formula  system  method  remark  mean effective coordination number of Sm  mean bond length of Sm [Å]  mean Bader charge of Sm [e]  shortest distance from Sm to Sm [Å]  shortest distance from Sm to O vacancy [Å]  mean change in the bond vectors far from the dopants [Å]
free-standing (101) slab of tetragonal (P42/nmc) ZrO2 with 6 cation layers  indexed on a 3.6 × 3.6 × 5.2 Å cell, bare, doped with 2 Sm for Zr and 1 O vacancy per 45 Å² cell, dopants in the middle layers  r2SCAN+rVV10  not checked against measurements; the doped film is only metastable  7.75  2.373  2.16  3.64  4.04  0.15